DFT results

Compound, Space group, System, Functional, Remark, Result, experiment
Mg1 O2 Pb1, No. 99, -, rev-vdW-DF2, -, elastic constant C33 13.09 GPa; elastic constant C44 1.89 GPa; Poisson's ratio (Hill average) 0.298, -
Cs2 N2 Se1 Zn3, No. 191, under an applied pressure of 4.5 GPa, HSE06@PBE, -, theoretical band gap 1.41 eV, -
Ba1 Ca2 F6, No. 164, -0.8% (0001) biaxial strain, DFT-PBEsol, -, strain normal to the (0001) plane 0.733 %, -
C1 Hf1 N1 Ti1, No. 123, +1% (001) biaxial strain, DFT-r2SCAN, -, density of states within about 0.2 eV of the Fermi level 0.281 states/eV per atom; mean Fermi velocity 6.983 10⁵ m/s, -
PdCoOS, R3m, +2.4% uniaxial strain along [0001], PET-OMat-S (machine-learned potential), -, "energy relative to the unstrained cell 8.407 meV/atom; uniaxial stress, positive in tension 8.382 GPa", -
Pb6S3Se2Te, P2/m, -, DFT-PBEsol, -, lattice constant a 7.430 Å; lattice constant b 4.293 Å; lattice constant c 10.52 Å; density 8.043 g/cm³; mean distance to the nearest neighbour 3.012 Å; β of the conventional cell 90.06 °, -
TiSn3O8, Immm, -3% uniaxial strain along [100], DFT-PBE, -, "energy relative to the unstrained cell 10.80 meV/atom; uniaxial stress, positive in tension -9.637 GPa", -
zincblende aluminium phosphide, -, lattice parameters set to GaP values, DFT-PBEsol, -, static permittivity 10.4, unstrained AlP (F-43m): static permittivity = 9.8 (300 K)
lithium metatitanate, No. 15, lattice parameters set to Li2ZrO3 values, DFT-PBEsol, without LO-TO splitting, top optical phonon 591 cm⁻¹, -
lutetium orthotantalate, No. 115, -, GW (G₀W₀@PBE), doubtful, theoretical band gap 2.55 eV, -
MgO, Fm-3m, +1.5% biaxial strain in the (111) plane, DFT-PBE, -, mean electronic relative permittivity 3.275; long-wavelength refractive index (mean over directions) 1.810; birefringence (extraordinary less ordinary index) -0.009, "unstrained MgO (Fm-3m): electronic permittivity = 2.95 (table mostly at 300 K), refractive index = 1.74 (mean index)"
Ba2 O9 Sr1 Ti3, No. 35, -3.6% (010) biaxial strain, DFT-PBEsol, doubtful, energy relative to the unstrained cell 34.14 meV/atom, -
Ga2 S1 Se1, No. 156, +1% [1-100] uniaxial strain, SevenNet-l3i5+D3(BJ) (machine-learned potential), -, volume 23.1 Å³ per atom, -
As1 B1 Cr1 Fe1, No. 31, lattice parameters set to CrFeBP values, DFT-r2SCAN, -, density of states within about 0.2 eV of the Fermi level 0.466 states/eV per atom; spin polarisation near the Fermi level 14.36 %; largest spin moment on one atom 1.596 μB, -
Br1 Fe2 Sb1, No. 166, -, DFT-PBEsol, -, energy of formation 0.45 eV per atom, -
carobbiite (potassium fluoride), -, -, B3PW91, -, theoretical smallest direct gap 8.781 eV, band gap = 10.7 eV (rocksalt)
TaReS4, -, sheet, DFT-PBE, -, electron affinity 4.30 eV, -
Mo1 S3 Se1 W1, No. 156, -, DFT (LDA), -, volume 17.7 Å³ per atom, -
O9 Pb3 Ti1 Zr2, No. 38, under an applied pressure of 6 GPa, PBE+U, -, theoretical band gap 2.72 eV, -
Mo2SSeTe2, P3m1, -, HSEsol, doubtful, theoretical smallest direct gap 0.577 eV, -
β-NaS, P63/mmc, "+3% biaxial strain in the (11-20) plane, other dimensions held", DFT-PBE, -, theoretical smallest direct gap 1.204 eV, -
NiCuAl2, P4/mmm, +0.5% biaxial strain in the (100) plane, DFT-PBEsol, -, "density of states within about 0.2 eV of the Fermi level 0.222 states/eV per atom; mean Fermi velocity 9.252 10⁵ m/s; energy relative to the unstrained cell 0.383 meV/atom; mean in-plane stress, positive in tension 0.934 GPa", -
N1 Zr3, No. 167, -, BLYP, without LO-TO splitting, top optical phonon 460 cm⁻¹, -
Fe7 Ni1, No. 65, lattice parameters set to NiCu7 values, DFT-PBE, -, mean distance to the nearest neighbour 2.533 Å; mean distance from the Fe site to its 12 nearest neighbours 2.550 Å, -